{"compound": "(0001) face of β-Si₃N₄ bearing 6.0 NH₂ and 6.0 NH per 100 Å²", "system": "reaction N-H* + AlBr3 → N-AlBr2* + HBr (first ligand exchange), in-plane supercell area of 1.50 nm²", "method": "r2SCAN+rVV10", "length of the new Al-N bond in the product [Å]": 1.83}
{"compound": "otherwise clean (101̄0)-oriented AlN surface", "system": "reaction Al(CH3)3(g) + NH2* → NH(Al(CH3)2)* + CH4(g) (exchange with a surface group; the two bonds swap partners) at a surface Al atom, neighbouring N atom carrying H, lateral cell area 1.23 nm²", "method": "r2SCAN+rVV10", "length of the new Al-N bond in the product [Å]": 1.97}